First-principles data

According to HSE06-D3(BJ) on r2SCAN+rVV10 geometries, an antiparallel bilayer of GaSe-type InS on ZrSe2 in AbC CbbC stacking (sites lettered from the bottom, anions in capitals, strained to a common lattice) (remark: not checked against measurements; sensitive to the layer spacing, which this method didn't relax) has an energy relative to AbC AccA stacking of 121.61 meV per unit cell.
According to HISS, the Ir_Ti defect in tetragonal SrTiO₃ (net spin 3 μB at charge +2 and 2 μB at charge +1) (remark: depends on the cell's size; may include a distortion of the host itself; from an extrapolated curve; such barriers missed their lab check, and real ones can be far lower) has a classical capture barrier from the configuration-coordinate curves (electron capture at charge +2) of 0.65 eV.
At the DD-PBE0 on HSE06 geometries level, the Agᵢ defect in 4H-SiC (P6₃mc) (4H polytype, charge 0, spin 1/2, about Cs symmetry, nucleus: Si with 4 C at 1.87 to 1.90 Å and 1 Si at 2.55 Å, 2.55 Å from the atom with the most spin, mean of 2 alike) (remark: this charge is never the stable one) shows a net spin on the atom (in its Voronoi cell) of 0.038 electrons.
According to transition-state theory with Eckart tunneling on CCSD(T)//ωB97X-D3(BJ), the protolytic elimination of CH₄ from SiCl(CH₃)₂(OH) + H₂O to form SiCl(CH₃)(OH)₂ in the gas phase (remark: the same calculation in ωB97M-V missed its lab check on rates) has a log10 of the rate constant in cm³ molecule⁻¹ s⁻¹ (100 °C, high-pressure limit) of -38.7, a log10 of the rate constant in cm³ molecule⁻¹ s⁻¹ (200 °C, high-pressure limit) of -33.7, a log10 of the rate constant in cm³ molecule⁻¹ s⁻¹ (300 °C, high-pressure limit) of -30.4 and a log10 of the rate constant in cm³ molecule⁻¹ s⁻¹ (400 °C, high-pressure limit) of -28.0.
At the HSE06 hybrid DFT level, P on Si's site next to a vacancy of Zr in ZrSiO4 (I41/amd) (in its lowest form at each charge) (remark: not checked against measurements) shows a change in formation energy at a hydrostatic volume change of -1.5% (charge -1, Fermi level at the valence band top) of 58 meV, a change in formation energy at a hydrostatic volume change of +1.5% (charge -1, Fermi level at the valence band top) of -115 meV, a change in formation energy at -2% biaxial strain in the (001) plane (charge -1, Fermi level at the valence band top) of -50 meV, a change in formation energy at +2% biaxial strain in the (001) plane (charge -1, Fermi level at the valence band top) of -279 meV, a change in formation energy at -1% strain under uniaxial stress along [100] in the most favourable orientation (charge -1, Fermi level at the valence band top) of -72 meV and a change in formation energy at +1% strain under uniaxial stress along [100] in the most favourable orientation (charge -1, Fermi level at the valence band top) of -130 meV.
At the optB88-vdW//rev-vdW-DF2 level, the reaction HI* → H* + I* on Mo(110) precovered with 4.5 N(CH3)2 per nm² (1.12 nm² cell) (remark: the same calculation in rev-vdW-DF2 missed its lab check on clean surfaces' barriers; the layer rearranges into a higher form than its reference, and a lower one may exist; any barrier to entering the layer is left out; the saddle is mainly another motion than the bond's breaking) shows an energy of the transition state relative to the gas-phase reactant of -0.22 eV.
At the r2SCAN meta-GGA level, Ce on Al's site in YAG (Y3Al5O12) (Ia-3d) (on the 16a site with 6 O neighbours at a mean 1.92 Å) shows a distance from the Ce atom to its nearest neighbour, O (charge +1) of 2.19 Å, a displacement of the Ce atom from the lattice site (charge +1) of 0.01 Å, a distance from the Ce atom to its nearest neighbour, O (charge 0) of 2.26 Å and a displacement of the Ce atom from the lattice site (charge 0) of 0.00 Å.
According to r2SCAN on rescaled PBEsol geometries, a free-standing (111) slab, 2.2 nm thick, of Ni (Fm3̄m) (11 atomic layers) (remark: not checked against measurements) has an excess energy over the bulk crystal (0 K) of 0.125 eV/atom and an excess energy per nominal surface area (0 K) of 2.11 J/m².
At the HSE06 hybrid DFT level, Ag on Mg's site in MgO (Fm-3m) (net spin 1 μB at charge 0 and 0 μB at charge -1) (remark: such barriers missed their lab check, and real ones can be far lower) shows a classical capture barrier from the configuration-coordinate curves (electron capture at charge 0) of 1.12 eV, a Marcus capture barrier (electron capture at charge 0) of 1.34 eV and a Marcus capture barrier (hole capture at charge -1) of 0.37 eV.
At the DFT (PBEsol) level, a random distribution of Zn on the W sublattice of W (Im3̄m) (12.0 per 100 lattice sites) shows a root-mean-square displacement of the atoms from their lattice sites of 0.04 Å and a largest principal strain against the perfect crystal at equal volume (in any cell, uncertain by up to 2 points) of 0.2 %.
According to rev-vdW-DF2//r2SCAN+rVV10, the etch step (*N)2(*NH)SiF + HF(g) + NH3(g) → (*N)(*NH)SiF2 + *NH + NH3(g) (HF breaking the Si-N back bond (to *N), with NH3 as the proton's relay) on amorphous Si₃N₄ surface with 4.3 F/nm² and 4.3 NH/nm² (at the Si that starts bonded to F at 1.59, N at 1.69, N at 1.80 and N at 1.84 Å, whose 1.84 Å bond breaks, 1.16 nm² cell) (remark: not checked against measurements; its edge-sharing tetrahedra may be unusually reactive; one patch of a glass that a learned potential made; one site of one small amorphous model; the surface is metastable, as it has a lower form) has a reaction energy (from the separated reactants to the separated products) of -1.93 eV, a reaction energy (from the separated reactants to the adsorbed products, before desorption) of -2.40 eV and a desorption energy of the gaseous product of 0.47 eV.
At the HSE06 hybrid DFT level, near-interfacial Na_i defect in a SiO₂/Si₃N₄ stack (4.4 Å into the amorphous Si3N4 from interface 2, bonded to 4 N at charge +1, bonded to 4 N at charge -1) (remark: one site in one model; this method missed its lab check) shows a transition level above valence band of amorphous Si3N4 (+1/-1) of 2.24 eV, a transition level below conduction band of amorphous Si3N4 (+1/-1) of 2.20 eV, a transition level above valence band of amorphous SiO2 (+1/-1) of 4.58 eV and a transition level below conduction band of amorphous SiO2 (+1/-1) of 2.89 eV.
At the transition-state theory on r2SCAN+rVV10 level, one N2 molecule in amorphous InGaZnO4 (at one cell's bottleneck, centred 0.66 Å from the nearest atom of the undisturbed glass, closest contact N to Zn 2.24 Å) (remark: not checked against measurements; a learned potential made the glass; bonds of the glass change; one of the path's saddles is unconfirmed, so the barrier may be too low; a lower path may be missing; uncertain by an order of magnitude or more; a real film may be far more permeable) shows a log10 of the permeability in mol/(m s Pa) (that cell's, dilute gas, 25 °C) of -76.4, a log10 of the permeability in mol/(m s Pa) (that cell's, dilute gas, 200 °C) of -53.7 and a log10 of the permeability in mol/(m s Pa) (that cell's, dilute gas, 400 °C) of -42.2.
According to RPBE at r2SCAN's lattice, the Li_In defect in InP (charge -2, Td symmetry, local vibrational mode: the highest of 3, 3-fold degenerate) has a harmonic wavenumber (64-site cell, one k-point) of 438 cm-1.
According to transition-state theory on r2SCAN+rVV10, a F adatom on Mg(0001) (remark: this method missed its lab check on barriers) has a rate per path of hopping in the easiest direction (25 °C) of 4.6e+07 s⁻¹, a rate per path of hopping in the easiest direction (100 °C) of 4.5e+08 s⁻¹, a rate per path of hopping in the easiest direction (250 °C) of 6.2e+09 s⁻¹ and a rate per path of hopping in the easiest direction (400 °C) of 2.6e+10 s⁻¹.
According to r2SCAN meta-GGA, GaAlAs2 (P-4m2) with Cd on 3.12% of the Al sites (3.4×10²⁰ cm⁻³) (ordered alloy, periodic array of neutral dopants, at the undoped r2SCAN lattice) (remark: not checked against measurements) has a mean linear lattice strain if the cell were freed of 0.106 %, a lattice strain along c if the cell were freed of 0.132 %, a lattice strain perpendicular to c if the cell were freed of 0.093 %, a linear lattice strain per dopant density of 3.10 Å³ and a calculated change in the band gap from the dopants' lattice strain alone of -0.011 eV.